Calculated properties

r2SCAN-D4//ωB97X-D3(BJ) gives the gas-phase dissociative electron attachment e⁻ + PdMe → Pd + CH3⁻ (remark: not checked against measurements) a thermochemical threshold at 0 K of 2.23 eV.

PBE0-D3(BJ)//ωB97X-D3(BJ) predicts that the gas-phase dissociative electron attachment e⁻ + TaF5(AsH3) → TaF4(AsH3)⁻ (as loosely held pieces) + F (remark: not checked against measurements) has a thermochemical threshold at 0 K of 4.43 eV.

PBE0-D3(BJ)//ωB97X-D3(BJ) gives the gas-phase dissociative electron attachment e⁻ + AsHEt → AsEt + H⁻ (remark: not checked against measurements) a thermochemical threshold at 0 K of 2.26 eV.

B2GP-PLYP-D3(BJ)//ωB97X-D3(BJ) gives the gas-phase dissociative ionization e⁻ + Se(NH2)(OiPr) → Se(NH2)⁺ + OiPr + 2 e⁻ (remark: not checked against measurements) a thermochemical threshold at 0 K of 10.86 eV.

r2SCAN-D4//ωB97X-D3(BJ) gives the gas-phase dissociative electron attachment e⁻ + CH2NHMe → NHMe + CH2⁻ (parent molecule: methylaminomethyl radical) (remark: not checked against measurements) a thermochemical threshold at 0 K of 3.46 eV.

ωB97M-V//ωB97X-D3(BJ) gives the gas-phase dissociative electron attachment e⁻ + ZrClBr → ZrBr + Cl⁻ (remark: not checked against measurements; a ground state's spin is unsure) a thermochemical threshold at 0 K of 1.77 eV.

PBE0-D3(BJ)//ωB97X-D3(BJ) predicts that the gas-phase dissociative electron attachment e⁻ + RuH → Ru + H⁻ (remark: not checked against measurements; an atom's spin-orbit lowering may be too small) has a thermochemical threshold at 0 K of 1.98 eV.

r2SCAN-D4//ωB97X-D3(BJ) gives the gas-phase dissociative ionization e⁻ + LaCp3 → LaCp2⁺ + Cp + 2 e⁻ (remark: not checked against measurements) a thermochemical threshold at 0 K of 8.68 eV.

PBE0-D3(BJ)//ωB97X-D3(BJ) gives electron-impact cracking of SiH2(NiPr2) gas to SiH2⁺ + NiPr2 + 2e⁻ (remark: not checked against measurements) a thermochemical threshold at 0 K of 11.95 eV.

ωB97M-V//ωB97X-D3(BJ) predicts that the reaction C2HF5(g) + e⁻ → C2F5(g) + H⁻(g) (parent molecule: pentafluoroethane) (remark: not checked against measurements) has a thermochemical threshold at 0 K of 3.61 eV.

r2SCAN-D4//ωB97X-D3(BJ) gives the gas-phase dissociative ionization e⁻ + AlMe2(nBu) → AlMe(nBu)⁺ + CH3 + 2 e⁻ (remark: not checked against measurements) a thermochemical threshold at 0 K of 8.97 eV.

ωB97M-V//ωB97X-D3(BJ) gives e + CHF2CF2 → F + C2HF3+ + 2e (dissociative ionization, gas phase) (parent molecule: 1,1,2,2-tetrafluoroethyl radical) (remark: not checked against measurements) a thermochemical threshold at 0 K of 12.35 eV.

r2SCAN-D4//ωB97X-D3(BJ) gives the reaction C2F5Br(g) + e⁻ → C2F5(g) + Br⁻(g) (parent molecule: bromopentafluoroethane) (remark: not checked against measurements) a thermochemical threshold at 0 K of -0.49 eV.

PBE0-D3(BJ)//ωB97X-D3(BJ) gives the gas-phase dissociative electron attachment e⁻ + TiCl3(OiPr) → TiCl2(OiPr) + Cl⁻ (remark: not checked against measurements) a thermochemical threshold at 0 K of 0.45 eV.

B2GP-PLYP-D3(BJ)//ωB97X-D3(BJ) predicts that electron-attachment-induced OH loss from gas-phase HfCl2(OH) giving HfCl2⁻ (remark: not checked against measurements) has a thermochemical threshold at 0 K of 4.38 eV.

ωB97M-V//ωB97X-D3(BJ) gives the gas-phase dissociative ionization e⁻ + CH2NHMe → CH3NHCH⁺ + H + 2 e⁻ (parent molecule: methylaminomethyl radical) (remark: not checked against measurements) a thermochemical threshold at 0 K of 10.84 eV.

r2SCAN-D4//ωB97X-D3(BJ) gives the ionizing collision of an electron with a free RhH(PF3)3 molecule producing Rh(PF3)3 + H⁺ + 2e (remark: not checked against measurements) a thermochemical threshold at 0 K of 16.70 eV.

CCSD(T)//ωB97X-D3(BJ) gives electron-attachment-induced OH loss from gas-phase GeO(OH)2 giving GeO(OH)⁻ (remark: not checked against measurements) a thermochemical threshold at 0 K of 0.98 eV.

ωB97M-V//ωB97X-D3(BJ) predicts that the gas-phase dissociative ionization e⁻ + SbCl2(NHMe) → SbCl2 + NHMe⁺ (rearranged) + 2 e⁻ (remark: not checked against measurements) has a thermochemical threshold at 0 K of 8.56 eV.

r2SCAN-D4//ωB97X-D3(BJ) gives the gas-phase dissociative ionization e⁻ + GaMe(OMe) → Ga(OMe)⁺ + CH3 + 2 e⁻ (remark: not checked against measurements) a thermochemical threshold at 0 K of 9.86 eV.

r2SCAN-D4//ωB97X-D3(BJ) gives the gas-phase dissociative electron attachment e⁻ + AlH(NEtMe2) → AlH⁻ + NEtMe2 (remark: not checked against measurements) a thermochemical threshold at 0 K of 0.38 eV.

ωB97M-V//ωB97X-D3(BJ) predicts that the gas-phase ion-pair formation e⁻ + Ti(OEt) → Ti⁺ + OEt⁻ + e⁻ (remark: not checked against measurements; unsure, as CCSD(T) disagrees; a ground state's spin is unsure) has a thermochemical threshold at 0 K of 8.82 eV.

r2SCAN-D4//ωB97X-D3(BJ) gives the gas-phase dissociative electron attachment e⁻ + GeMe3(SiMe3) → GeMe2(SiMe3)⁻ + CH3 (remark: not checked against measurements) a thermochemical threshold at 0 K of 1.74 eV.

ωB97M-V//ωB97X-D3(BJ) predicts that the SiH2F⁻ + F dissociation channel of electron attachment to an isolated SiH2F2 molecule (remark: not checked against measurements) has a thermochemical threshold at 0 K of 5.27 eV.

B2GP-PLYP-D3(BJ)//ωB97X-D3(BJ) gives the gas-phase ion-pair formation e⁻ + Si(iBu)F2 → Si(iBu)F⁺ + F⁻ + e⁻ (remark: not checked against measurements) a thermochemical threshold at 0 K of 9.98 eV.

PBE0-D3(BJ)//ωB97X-D3(BJ) predicts that the ionizing collision of an electron with a free SiHI2 molecule producing SiI2 + H⁺ + 2e (remark: not checked against measurements) has a thermochemical threshold at 0 K of 15.79 eV.

B2GP-PLYP-D3(BJ)//ωB97X-D3(BJ) predicts that the formation of the CO⁺/Ru(C2H4)(CO)⁻ ion pair in electron collisions with free Ru(C2H4)(CO)2 molecules (remark: not checked against measurements; spin-contaminated) has a thermochemical threshold at 0 K of 14.93 eV.

B2GP-PLYP-D3(BJ)//ωB97X-D3(BJ) gives the gas-phase ion-pair formation e⁻ + PMe2(OSiMe3) → PMe2⁺ + OSiMe3⁻ + e⁻ (remark: not checked against measurements) a thermochemical threshold at 0 K of 9.27 eV.

CCSD(T)//ωB97X-D3(BJ) predicts that free-electron attachment to gas-phase Al(PH3) producing the atomic aluminum anion and neutral PH3 (remark: not checked against measurements) has a thermochemical threshold at 0 K of -0.17 eV.

PBE0-D3(BJ)//ωB97X-D3(BJ) predicts that the GeCl2(OCH2CF3)⁻ + Cl dissociation channel of electron attachment to an isolated GeCl3(OCH2CF3) molecule (remark: not checked against measurements) has a thermochemical threshold at 0 K of -0.07 eV.

ωB97M-V//ωB97X-D3(BJ) gives the gas-phase dissociative electron attachment e⁻ + Mo(MeCp)(CO) → Mo(CO)⁻ + MeCp (remark: not checked against measurements; a ground state's spin is unsure; spin-contaminated) a thermochemical threshold at 0 K of 3.22 eV.

PBE0-D3(BJ)//ωB97X-D3(BJ) predicts that e + BiCl2 → Cl + BiCl+ + 2e (dissociative ionization, gas phase) (remark: not checked against measurements) has a thermochemical threshold at 0 K of 11.00 eV.